Calculated properties

| Compound | Space group | Functional | Result |
|---|---|---|---|
| Pd7SnAs2 | I4/mmm | r2SCAN | mean Bader charge on palladium atoms -0.15 e; mean Bader charge on tin atoms 0.82 e; mean Bader charge on arsenic atoms 0.12 e |
| Hf3PTe3 | I4132 | r2SCAN | computed bandgap energy 0.00 eV |
| Cs2Rb2PtO4 | C2/m | r2SCAN | mh* along a 5.0 m_0; mh* along b 9.1 m_0 |
| Ru2CrSi | P4/mmm | r2SCAN | E_f -0.42 eV atom⁻¹ |
| Ta4Nb3Mo2 | P-1 | r2SCAN | average volume per atom 17.4 Å3/atom |
| Y5PdZn4 intermetallic | P4/mmm | r2SCAN | hyperbolic window width 0.00 eV; absorptive part ε2 of the interband dielectric function averaged from 800 to 2500 nm 25 |
| lithium tungsten phosphide Li6WP4 | P63mc | r2SCAN | nearest-neighbour W–P distance 2.28 Å; nearest-neighbour Li–P distance 2.55 Å |
| mercury fluoride HgF | I4/mmm | r2SCAN+rVV10 shifted to the HSE06 gap | refractive index at 589 nm (E ⊥ c) 2.08; refractive index nc at 589 nm 2.54 |